C₈H₈BF₂LiN₂O₄ (space group P2₁/m, #11) was studied in r2SCAN+rVV10 shifted to the HSE06 gap, where its threshold energy for direct absorption of 1 per micrometer equals 5.66 eV, its calculated offset of the absorption onset above the band gap equals 0.08 eV, its threshold energy for direct absorption of 10 per micrometer equals 6.72 eV, its direct-transition absorption coefficient α(589 nm) equals 0.00 per μm and its ideal PCE at 0.5 μm absorber thickness (direct transitions only) equals 0.0 %.
Cs4U3Mo3O20 (space group P1) was studied in r2SCAN shifted to the HSE06 gap, where its threshold energy for direct absorption of 1 per micrometer equals 4.20 eV, its calculated offset of the absorption onset above the band gap equals 0.01 eV, its threshold energy for direct absorption of 10 per micrometer equals 4.68 eV, its direct-transition absorption coefficient α(589 nm) equals 0.00 per μm and its ideal PCE at 0.5 μm absorber thickness (direct transitions only) equals 0.0 %.
C₂H₁₄N₂O₁₆P₄Sc₂ (space group P2/c, #13) was studied in r2SCAN+rVV10 shifted to the HSE06 gap, where its threshold energy for direct absorption of 1 per micrometer equals 7.26 eV, its calculated offset of the absorption onset above the band gap equals 0.05 eV, its threshold energy for direct absorption of 10 per micrometer equals 7.48 eV, its direct-transition absorption coefficient α(589 nm) equals 0.00 per μm and its ideal PCE at 0.5 μm absorber thickness (direct transitions only) equals 0.0 %.
SrScInBr₆ (space group P3̄1c, #163) was studied in r2SCAN+rVV10 shifted to the HSE06 gap, where its threshold energy for direct absorption of 1 per micrometer equals 3.28 eV, its calculated offset of the absorption onset above the band gap equals 0.27 eV, its threshold energy for direct absorption of 10 per micrometer equals 3.50 eV, its direct-transition absorption coefficient α(589 nm) equals 0.00 per μm and its ideal PCE at 0.5 μm absorber thickness (direct transitions only) equals 2.3 %.
RbNaZrS₃ (space group C2/c, #15) was studied in r2SCAN+rVV10 shifted to the HSE06 gap, where its threshold energy for direct absorption of 1 per micrometer equals 3.00 eV, its calculated offset of the absorption onset above the band gap equals 0.11 eV, its threshold energy for direct absorption of 10 per micrometer equals 3.30 eV, its direct-transition absorption coefficient α(589 nm) equals 0.00 per μm and its ideal PCE at 0.5 μm absorber thickness (direct transitions only) equals 4.4 %.
Within r2SCAN+U shifted to the HSE06 gap, MoSiP₃O₁₁ (space group R3̄c, #167) is found to have a threshold energy for direct absorption of 1 per micrometer of 4.50 eV, a calculated offset of the absorption onset above the band gap of 0.13 eV, a threshold energy for direct absorption of 10 per micrometer of 6.36 eV, a direct-transition absorption coefficient α(589 nm) of 0.00 per μm and an ideal PCE at 0.5 μm absorber thickness (direct transitions only) of 0.0 %.
Within r2SCAN+rVV10 shifted to the HSE06 gap, Cs₃IBr₂ (space group P3̄m1, #164) is found to have a threshold energy for direct absorption of 1 per micrometer of 5.05 eV, a calculated offset of the absorption onset above the band gap of 0.08 eV, a threshold energy for direct absorption of 10 per micrometer of 5.69 eV, a direct-transition absorption coefficient α(589 nm) of 0.00 per μm and an ideal PCE at 0.5 μm absorber thickness (direct transitions only) of 0.0 %.
Within r2SCAN shifted to the HSE06 gap, NaCa2PuF8 (space group I4/mmm) is found to have a threshold energy for direct absorption of 1 per micrometer of 3.68 eV, a calculated offset of the absorption onset above the band gap of 0.04 eV, a threshold energy for direct absorption of 10 per micrometer of 6.98 eV, a direct-transition absorption coefficient α(589 nm) of 0.00 per μm and an ideal PCE at 0.5 μm absorber thickness (direct transitions only) of 0.2 %.